Simulation summary

r2SCAN+rVV10 gives rhombohedral bismuth tin telluride BiSnTe3 in No. 148 a heat of formation of -0.21 eV atom⁻¹.